DFT results

crystal, symmetry, case, theory, result, expt.
Al5PAs4, R3m, on the lattice of Ga5PAs4, DFT-r2SCAN, "average distance from each atom to its closest neighbor 2.424 Å; ⟨d_NN⟩ (Al site, 4-fold coordination) 2.435 Å", -
trigonal Fe2NiPd, "P3m1, #156", at 10 GPa, DFT-PBEsol, unit cell dimension a 2.545 Å; unit-cell parameter c 8.261 Å; volumetric mass density 9.918 g/cm³; average distance from each atom to its closest neighbor 2.474 Å; shortest Pd–neighbor distance in the first coordination shell 2.545 Å; longest Pd–neighbour distance in the first coordination sphere 2.603 Å, -
orthorhombic AlAsInP, "Pmm2, #25", +5.4% shear strain between [100] and [010], DFT-PBEsol, harmonic average of the effective mass of holes over crystal directions 0.170 m_0; E_strain 5.440 meV/atom; σ_shear 1.343 GPa, -
Janus SSeSn, "P3m1, #156", -, PBE+D3(BJ), G_VRH 21.67 GPa; VRH Young's modulus 54.05 GPa; elastic stiffness coefficient c12 30.95 GPa; elastic stiffness coefficient c13 15.91 GPa; elastic stiffness coefficient c33 31.72 GPa, -
rhombohedral IrPt, "R-3m, #166", +3% biaxial strain in the (10-10) plane, DFT (LDA), DOS within ~0.2 eV of E_F 1.383 states/eV per atom; ⟨v_F⟩ 4.622 10⁵ m/s; E_strain 41.64 meV/atom; ⟨σ_∥⟩ (tension positive) 14.60 GPa, -
cubic potassium iodide, "Fm-3m, #225", at 4 GPa, DFT-r2SCAN, unit cell dimension a 6.643 Å; volumetric mass density 3.761 g/cm³; average distance from each atom to its closest neighbor 3.322 Å; shortest K–neighbor distance in the first coordination shell 3.322 Å; longest K–neighbour distance in the first coordination sphere 3.322 Å; ΔV/V_0 -17.91 %, "KI (cubic, Fm-3m) at ambient pressure: a = 7.066 Å, density 3.128 g/cm³ (single crystal, 300 K)"
trigonal AlGaInP3, "P3m1, #156", on the lattice of InGaAlAs3, DFT-PBEsol, bulk modulus K 45 GPa, -
tetragonal AgCuTi2, "P4mm, #99", +2.25% shear strain between [001] and [100], PET-OMat-S (machine-learned potential), E_strain 2.054 meV/atom; σ_shear 1.863 GPa, -